Calculated properties

1. Ba2SrSn2O7 (space group I4/mmm): hybrid DFT (HSE06) (remark: doubtful: it includes the strain energy of another functional's geometry) formation energy -2.39 eV/atom
2. InTe₂ (space group P-3m1): rVV10 formation energy -0.14 eV/atom
3. CuSrBaP₂ (space group Cmc2₁): DFT (LDA) (remark: doubtful: it relaxed to a cell whose proportions differ from the given one's by over 8%) formation energy -0.85 eV/atom
4. PtZrTiS₆ (space group P3m1): PET-OMat-S (machine-learned potential) (remark: doubtful: it includes the strain energy of another functional's geometry) formation energy -1.05 eV/atom
5. Ga₄AuPdTi₂ (space group Amm2): WC (remark: doubtful: it includes the strain energy of another functional's geometry) formation energy -0.40 eV/atom
6. Si3C2Ge (space group Cm): DFT-PBEsol formation energy 0.17 eV/atom
7. Li2TiBr6 (space group P-31m): PET-OMAD-S+D3(BJ) (machine-learned potential) formation energy -1.59 eV/atom
8. MgGaSbS (space group R3m): hybrid DFT (HSE06) formation energy -0.78 eV/atom
9. Cu3NiTe4 (space group P-43m): hybrid DFT (HSE06) formation energy -0.04 eV/atom
10. ordered PbSe₀.₅S₁.₅ (space group Pmc2₁): DFT-PBEsol formation energy -0.33 eV/atom
11. NbTaZr (space group P3m1): MACE-MPA-0 (machine-learned potential) formation energy 0.09 eV/atom
12. Sc₂Bi₂BaS₇ (space group R32): hybrid DFT (HSE06) formation energy -1.23 eV/atom